First-principles data

Compound & System & Functional & Remark & Result \\
\hline
CNH/Ir(111) adsorption system & - & rev-vdW-DF2 & this method missed its lab check & ΔE_f (vs. CH4(g), NH3(g), H2(g)) 1.47 eV \\
adsorbed Al(Me-amd)(C2H5) on NiAl(110) with Al/Ni termination & Me-amd: N,N'-dimethylacetamidinate & optB88-vdW//rev-vdW-DF2 & the same calculation in rev-vdW-DF2 missed its lab check & formation energy taking Al(s), CH4(g), NH3(g) and H2(g) as the reference states 2.84 eV \\
single water molecule incorporated molecularly or as two hydroxyl groups in melt-quenched amorphous InGaZnO4 (3 K/ps) & at a site beside a void where it rests at charge 0 as two hydroxyls, with O bonded to Ga at 1.90 Å, In at 2.29 Å, and O bonded to Ga at 1.99 Å, Ga at 2.05 Å, Zn at 2.21 Å, Fermi level at the conduction band minimum, against water vapour & r²SCAN & a learned potential made the glass; not checked against measurements, and a related check on crystals missed; without dispersion; one site in one model & energy of formation for charge state 0 -1.31 eV \\
interstitial H near the interface of amorphous Al2O3 on β-Ga2O3(-201) & 1.2 Å into the amorphous Al2O3 from interface 2, bonded to 1 O at charge +1, bonded to 1 Ga at charge -1, Fermi level at the VBM of β-Ga2O3, against H2 molecules & HSE06 & one site in one model; not checked against measurements & formation energy for a defect charge of +1 -3.54 eV; formation energy for a defect charge of 0 2.33 eV; formation energy for a defect charge of -1 4.54 eV \\
Hf(CH3)2 on the Hf/N-terminated (100) surface of HfN & - & rev-vdW-DF2 & this method missed its lab check & energy of formation from Hf(s), CH4(g) and H2(g) 0.65 eV \\
C* on Ru(0001) with 9.8 pre-adsorbed O* per nm² & 1.02 nm² cell & rev-vdW-DF2 & this method missed its lab check on clean surfaces & formation energy with CH4(g) and H2(g) as reference states 2.44 eV; adsorption energy relative to that on the clean surface (positive = destabilized) 1.33 eV \\
Pt(CH2)(CH3)2Cp adsorbed on Si-terminated PtSi(011) (axes b < a < c) & - & rev-vdW-DF2 & this method missed its lab check & energy of formation from Pt(s), CH4(g) and H2(g) 6.96 eV \\
N on O's site in amorphous In-Ga-Zn oxide (In:Ga:Zn = 1:3:2) & at an O site originally bonded to Ga at 1.85 Å, In at 2.06 Å, In at 2.12 Å, Zn at 2.47 Å, Fermi level at the conduction band minimum, against ½N2 and ½O2 & HSE06 (relaxed in HSE06) & a learned potential made the glass; not checked against measurements, and a related check on crystals missed; one site in one model & energy of formation for charge state +1 6.37 eV; energy of formation for charge state 0 4.63 eV; energy of formation for charge state -1 3.58 eV \\